First-principles data

WRh8, (110) film, about 11 Å thick ({100} on the underlying cubic axes), with Co for the outermost Rh
functional: HSE
calculated bandgap energy: 0.00 eV

intermetallic Ni3Cu [#25], cobalt-on-nickel substitution (site 1 of 3), substituted fraction x = 1/24
functional: PET-OMat-S (machine-learned potential)
substitution energy E_sub: 0.14 eV

intermetallic Nb2V5Mo5 [#12], neutral molybdenum-on-niobium antisite, 36-atom supercell
functional: AM05
electronic DOS in a window of about ±0.4 eV centered on the Fermi energy: 0.905 states/eV per atom

CaAg3In [I4mm]
functional: PET-OMAD-S (machine-learned potential)
remark: without LO-TO splitting
maximum zone-center phonon frequency (no LO-TO splitting): 178 cm^-1

RhPCl2 [#156], two-dimensional (2D) nanosheet, 2 monolayers
functional: HSE06+D3
calculated direct band gap: 2.821 eV

(110)-oriented NiTiGe half-Heusler surface, 11.9 Å thin film
functional: HSE
electron affinity χ: 3.78 eV

intermetallic PdCu5Zn6 [#65], neutral vacancy on the copper sublattice (site 2 of 3), 36-atom supercell, elemental reference states
functional: GGA-PBEsol
defect formation enthalpy ΔH_f: 0.79 eV

ordered Sc0.875Al0.125N [#47], neutral vacancy on the scandium sublattice (site 2 of 4), 32-atom supercell
functional: HSE
remark: doubtful: the moment doesn't fit the electron count, so bands are partly filled on this k-mesh
calculated widest band gap in the vicinity of the Fermi level: 0.339 eV
calculated HOMO-LUMO energy gap ΔE_HL: 0.000 eV
net magnetic moment of the simulation cell (spin only): 1.75 μ_B
largest local magnetic moment (spin contribution): 0.287 μ_B

(11-20)-oriented intermetallic Pt3Cu surface [#166], 5.4 Å thin film
functional: AM05
work function φ: 5.18 eV

SnCd7S2Se6 [#8], neutral vacancy on the selenium sublattice (site 6 of 6), 32-atom supercell, elemental reference states
functional: PET-OMat-S (machine-learned potential)
defect formation enthalpy ΔH_f: 1.71 eV

AlMo4Si3Ge4 [#44]
functional: GGA-PBEsol
formation enthalpy: -0.38 eV atom⁻¹

BiSb7S12 [#6]
functional: HSE06+D3
crystallographic density D_x: 4.867 g/cm^3
average nearest-neighbor distance: 2.504 Å
a: 11.17 Å
unit-cell parameter b: 3.835 Å
c: 11.52 Å
lattice angle β of the conventional cell: 90.36 °

Co5Ge3 (cobalt germanide) [#193], aluminum-on-germanium substitution, substituted fraction x = 1/12
functional: PBEsol+DMFT
max. long-lived d moment (PM state): 0.666 μ_B
largest instantaneous d-shell magnetic moment: 1.520 μ_B

wurtzite AlN [P63mc], V substituting for Al, 1 in 36
functional: GW (G0W0 from r2SCAN)
calculated HOMO-LUMO energy gap ΔE_HL: 2.985 eV

chalcopyrite CuBSe2, hafnium-on-copper substitution, substituted fraction x = 1/8
functional: GGA-PBEsol
substitution energy E_sub: 2.62 eV

Rb2K2Zn2SiGe [Amm2]
functional: r²SCAN
formation enthalpy: -0.13 eV atom⁻¹

Sc10In3Te3 (scandium indium telluride) [#189]
functional: r2SCAN+SOC
electronic DOS in a window of about ±0.4 eV centered on the Fermi energy: 0.772 states/eV per atom

intermetallic SrLa2Ag2Al7 [#12]
functional: HSE12
electronic DOS in a window of about ±0.4 eV centered on the Fermi energy: 0.347 states/eV per atom

BaAg2Ge2 [I4/mmm]
functional: DFT-LDA
remark: doubtful: it includes the strain energy of another functional's geometry
formation enthalpy: -0.36 eV atom⁻¹

Zr3CoBi [P21/m], (100) surface, 13.5 Å film
functional: r²SCAN
electronic DOS in a window of about ±0.2 eV centered on the Fermi energy: 0.884 states/eV per atom

NbNi2Al5 [C2/m], Fe substituting for Ni, 1 in 8
functional: PET-OMat-S (machine-learned potential)
substitution energy E_sub: 0.63 eV

Sr2MnSi2O7 [P-421m], neutral Cu interstitial, 48-atom cell
functional: HSE
maximum host-atom displacement: 0.680 Å

ZrNbTe4 (zirconium niobium telluride) [#164]
functional: BEEF-vdW
electronic DOS in a window of about ±0.4 eV centered on the Fermi energy: 0.525 states/eV per atom

(10-10)-oriented intermetallic Ni2Cu7 surface [#162], 3.7 Å thin film
functional: r2SCAN+SOC
surface formation energy: 2.00 J/m²